the study of adsorption in BEEF-vdW (on RPBE's structures) run on rhombohedral UN(01-12) surface in No. 166, slab: large finished: BEEF-vdW error estimate for E_ads(H) = 0.16 eV, BEEF-vdW error estimate for E_ads(N) = 0.16 eV, Bayesian error estimate (BEEF-vdW) for the difference in hydrogen and nitrogen adsorption energies = 0.21 eV
the study of adsorption in BEEF-vdW (on RPBE's structures) run on NiCo3Sn6Te6 in R-3, (02-21) surface finished: BEEF-vdW error estimate for E_ads(H) = 0.07 eV, BEEF-vdW error estimate for E_ads(O) = 0.26 eV, Bayesian error estimate (BEEF-vdW) for the difference in hydrogen and oxygen adsorption energies = 0.28 eV
the study of adsorption in BEEF-vdW (on RPBE's structures) run on tetragonal Ti2CN(100) surface in No. 141 finished: BEEF-vdW error estimate for E_ads(H) = 0.11 eV
the study of adsorption in BEEF-vdW (on RPBE's structures) run on orthorhombic Mn3Ga2Al(131) surface in No. 65 finished: BEEF-vdW error estimate for E_ads(H) = 0.06 eV, BEEF-vdW error estimate for E_ads(S) = 0.15 eV, Bayesian error estimate (BEEF-vdW) for the difference in hydrogen and sulfur adsorption energies = 0.14 eV
the study of adsorption in BEEF-vdW (on RPBE's structures) run on orthorhombic Nb5Si4(010) surface in No. 62, slab: large finished: BEEF-vdW error estimate for E_ads(H) = 0.11 eV
the study of adsorption in BEEF-vdW (on RPBE's structures) run on tetragonal ScZrN2(110) surface in No. 123 finished: BEEF-vdW error estimate for E_ads(H) = 0.22 eV, BEEF-vdW ensemble standard deviation of the OH adsorption energy = 0.31 eV, BEEF-vdW ensemble uncertainty in the adsorption energy difference between H and OH = 0.12 eV
the study of adsorption in BEEF-vdW (on RPBE's structures) run on monoclinic Pt6Al3Ge2Si(100) surface in No. 4 finished: BEEF-vdW error estimate for E_ads(H) = 0.11 eV, BEEF-vdW ensemble standard deviation of the CO adsorption energy = 0.20 eV, BEEF-vdW ensemble uncertainty in the adsorption energy difference between H and CO = 0.13 eV
the study of adsorption in BEEF-vdW (on RPBE's structures) run on NaCl-type ThN(100) surface, slab: large finished: BEEF-vdW error estimate for E_ads(H) = 0.16 eV